Crystal & Space group & Case & Functional & Remark & Result \\
\hline
one Fe atom on free-standing graphene with a four-atom hole (one C and its three neighbours) whose 6 rim atoms each carry one H & - & at the transition state for passing through & r2SCAN+rVV10 & - & sheet deformation energy 3.32 eV \\
α-cristobalite SiO2(101) with 4.9 single silanols per nm² & - & reaction O-Hf(NEtMe)3* + OH → O-Hf(NEtMe)2(OH)* + NEtMe (ligand's substitution by a radical; following O-H* + Hf(NEtMe)4 → O-Hf(NEtMe)3* + HNEtMe; the grafted Hf is bonded to one O and one OH of the surface), 1.63 nm² cell & r2SCAN+rVV10 & - & zero-point energy correction to the reaction energy from the separated reactants to the separated products 0.00 eV \\
TaN (tantalum(III) nitride) & #187 & free-standing (10-10) slab, 1.27 nm thick,, asymmetric slab of 10 atomic layers, Ta-terminated top surface, T = 300 K, transport along [0001] & PBEsol on rescaled r2SCAN geometries & not checked against measurements; a slightly lower magnetic state may exist & ballistic conductance per width G/W at -0.2 eV relative to the Fermi level 8.85 G₀/nm; ballistic conductance per width G/W at -0.1 eV relative to the Fermi level 7.98 G₀/nm; ballistic conductance per width G/W at +0.1 eV relative to the Fermi level 4.98 G₀/nm; ballistic conductance per width G/W at +0.2 eV relative to the Fermi level 4.40 G₀/nm \\
zinc blende gallium monoarsenide & #216 & substitutional Pd on the Ga site (PdGa) & hybrid DFT (HSE06) & - & r_min(Pd–As), charge state q = -2 2.40 Å; magnitude of the Pd displacement from its lattice site for defect charge -2 0.03 Å \\
unsupported 5-cation-layer (111) slab cleaved from ferroelectric o-HfO2 (Pca21) & - & polarization along c, H2O adsorbed on both sides, 2 per side per 45 Å² surface cell & r2SCAN+rVV10 & not checked against measurements & polar displacement at the film center normalized to the bulk value (along the bulk polar direction) 72 %; mid-film cation–anion polar displacement (in-plane magnitude) 0.208 Å; polar shift of the cation sublattice against the anion sublattice at the slab center, toward the positive face 0.063 Å \\
AlMe2Cl/Si(111):H with one H on every top Si atom & - & non-dissociative adsorption, θ = 0.87 nm⁻² & RPBE-D3//r2SCAN+rVV10 & not checked against measurements; counts from the monomer, though the vapour can be largely dimers & adsorption energy, negative when adsorption is favourable -0.45 eV \\
the gas-phase dissociative electron attachment e⁻ + C4H2 → C2H⁻ + C2H & - & parent molecule: butadiyne & r2SCAN-D4//ωB97X-D3(BJ) & not checked against measurements & minimum energy thermochemically required for the reaction at 0 K 4.11 eV \\
OSG (SiCOH) with two methyl groups per three Si atoms (modeled as Si27C18O45H54) & - & reaction Si-CH3 + CH3OH → Si-OCH3 + CH4 of one molecule with one Si-CH3 bond, attack on Si bonded to 3 O and 1 C, cleaving one typical 1.83 Å bond to C that carries 3 H and 1 Si, at 109°, 111° and 112° to that bond & rev-vdW-DF2 on r2SCAN+rVV10 geometries & barely checked against measurements; the glass is a bond-switching model; probably about 0.2 eV too low, to judge by coupled cluster on molecules & transition-state energy relative to the gas-phase molecule and pristine glass 1.70 eV; activation energy relative to the molecule's lowest-energy state next to the bond 2.04 eV \\